Within WC, antifluorite Li$_2$O (at 8 GPa) is found to have a calculated minimum direct energy gap of 5.947 eV. Experiment gives unstrained SiC (3C, F-43m) a smallest direct gap of 6.0 eV (298 K). zinc-blende SiC (+1% [110] uniaxial strain) was studied in GW (G0W0 from PBE), where its calculated minimum direct energy gap equals 5.533 eV. In the lab, KBr (Fm-3m) shows a band gap of 7.4 eV. rock-salt KBr was studied in HSE06@PBE, where its calculated minimum direct energy gap equals 5.624 eV. PbLi$_8$O$_6$ (R$\bar{3}$) was studied in GLLB-SC, where its calculated minimum direct energy gap equals 4.795 eV. Within DFT (PBEsol), PbBrCl (P4/nmm) is found to have a calculated minimum direct energy gap of 2.662 eV. In experiments on unstrained Si (Fd-3m), the smallest direct gap is 3.4 eV (298 K, at Γ). Within DFT (PBEsol), hexagonal diamond Si (P6$_3$/mmc) (+3% (0001) biaxial strain, out-of-plane dimension fixed) is found to have a calculated minimum direct energy gap of 0.508 eV. Measurements on unstrained SrS (NaCl structure, Fm-3m) find a smallest direct gap of 4.83 eV (2 K, at X). Within DFT-LDA, rock-salt SrS (Fm$\bar{3}$m) (+1.2% [111] uniaxial strain) is found to have a calculated minimum direct energy gap of 2.637 eV. ordered Ge$_{0.5}$Si$_{0.5}$C (R3m) (+0.8% isotropic strain within the (0001) plane) was studied in DFT (PBEsol), where its calculated minimum direct energy gap equals 2.020 eV. Experiment gives unstrained PbSe (rocksalt, Fm-3m) a smallest direct gap of 0.29 eV (300 K, direct). Within SCAN, rock-salt PbSe (uniaxial strain ∥ [001]: +4.5%, transverse dimensions constant) is found to have a calculated minimum direct energy gap of 0.648 eV. Within SCAN, RbN$_3$ (P4/mmm) (at 8 GPa) is found to have a calculated minimum direct energy gap of 4.244 eV. In the lab, unstrained SnO2 (rutile, P42/mnm) shows a band gap of 3.7 eV (0 K). rutile SnO$_2$ (-1.5% isotropic strain within the (001) plane) was studied in AM05, where its calculated minimum direct energy gap equals 1.145 eV. Within GW (G0W0 from PBEsol), rorisite (CaFCl) is found to have a calculated minimum direct energy gap of 8.905 eV.